{"compound": "Sc4As3Se", "space_group": "Cmmm", "method": "GGA-PBEsol", "average DOS within approximately ±0.2 eV of the Fermi level [states/eV per atom]": 0.239, "Hill shear modulus [GPa]": 60.40, "Young's modulus E in the Hill approximation [GPa]": 148.8, "Hill-averaged Poisson ratio": 0.232, "longitudinal sound velocity v_l (polycrystalline) [km s⁻¹]": 5.838, "transverse acoustic velocity v_T in polycrystalline form [km s⁻¹]": 3.449}
{"compound": "Mg6AuZn", "space_group": "I4/mmm", "method": "BLYP", "average DOS within approximately ±0.2 eV of the Fermi level [states/eV per atom]": 0.383}
{"compound": "CaPdCuP2", "space_group": "I-4m2", "method": "r²SCAN", "average DOS within approximately ±0.2 eV of the Fermi level [states/eV per atom]": 0.206, "intraband plasma frequency ω_p (isotropic average) [eV]": 4.549, "Drude ħω_p (ab-plane component) [eV]": 4.470, "Drude plasma energy ħω_p along the c axis [eV]": 4.702, "product of resistivity and electron mean free path, averaged over directions [10⁻¹⁶ Ω m²]": 18.72, "basal-plane resistivity scaling figure of merit (ρ_0λ) [10⁻¹⁶ Ω m²]": 19.29}
{"compound": "Zr2S", "space_group": "P-3m1", "method": "GFN1-xTB (tight binding)", "average DOS within approximately ±0.2 eV of the Fermi level [states/eV per atom]": 3.637, "average v_F [10⁵ m/s]": 0.640}
{"compound": "Cu4Si", "space_group": "I4/m", "system": "+0.75% uniaxial strain along [001]", "method": "OFR2", "average DOS within approximately ±0.2 eV of the Fermi level [states/eV per atom]": 0.259, "E(ε) − E(0) [meV atom⁻¹]": 0.277, "stress along the uniaxial loading direction (positive for tension) [GPa]": 0.837}
{"compound": "Mg2V4CN", "space_group": "P-3m1", "method": "GGA-PBEsol", "average DOS within approximately ±0.2 eV of the Fermi level [states/eV per atom]": 0.583, "Hill shear modulus [GPa]": 97.10, "Young's modulus E in the Hill approximation [GPa]": 233.3, "C11 [GPa]": 298.4, "C12 [GPa]": 58.58, "C13 [GPa]": 58.45}
{"compound": "Pd7In", "space_group": "I4/mmm", "method": "HSE", "average DOS within approximately ±0.2 eV of the Fermi level [states/eV per atom]": 0.782}
{"compound": "SnGe", "space_group": "Cmc2_1", "method": "GGA-PBEsol", "average DOS within approximately ±0.2 eV of the Fermi level [states/eV per atom]": 0.536, "average v_F [10⁵ m/s]": 7.860, "intraband plasma frequency ω_p (isotropic average) [eV]": 6.684, "product of resistivity and electron mean free path, averaged over directions [10⁻¹⁶ Ω m²]": 11.37}
{"compound": "ZnPd2In", "space_group": "Fm-3m", "method": "PBEsol+SOC", "average DOS within approximately ±0.2 eV of the Fermi level [states/eV per atom]": 0.369, "average v_F [10⁵ m/s]": 9.708}
{"compound": "Zr2RuZn", "space_group": "P4/mmm", "method": "GGA-PBEsol", "average DOS within approximately ±0.2 eV of the Fermi level [states/eV per atom]": 0.503, "Hill shear modulus [GPa]": 55.64, "Young's modulus E in the Hill approximation [GPa]": 148.5, "C11 [GPa]": 235.8, "C12 [GPa]": 113.6, "C13 [GPa]": 118.8}
{"compound": "Hf5Si", "space_group": "R32", "method": "rMS-RPBEl", "average DOS within approximately ±0.2 eV of the Fermi level [states/eV per atom]": 0.653}
{"compound": "La6Al2O", "space_group": "Fm-3m", "system": "+0.75% uniaxial strain along [110]", "method": "r²SCAN", "average DOS within approximately ±0.2 eV of the Fermi level [states/eV per atom]": 0.912, "E(ε) − E(0) [meV atom⁻¹]": 0.321, "stress along the uniaxial loading direction (positive for tension) [GPa]": 0.474}
{"compound": "Ca2CuAuN", "space_group": "P4/mmm", "method": "OFR2", "average DOS within approximately ±0.2 eV of the Fermi level [states/eV per atom]": 0.442}
{"compound": "Zr2B", "space_group": "R3m", "method": "r²SCAN", "average DOS within approximately ±0.2 eV of the Fermi level [states/eV per atom]": 0.659}
{"compound": "In2SnPb", "space_group": "I-4m2", "method": "HSE", "average DOS within approximately ±0.2 eV of the Fermi level [states/eV per atom]": 0.470}
{"compound": "Lu2Mg", "space_group": "P63/mmc", "method": "r2SCAN+SOC", "average DOS within approximately ±0.2 eV of the Fermi level [states/eV per atom]": 1.029}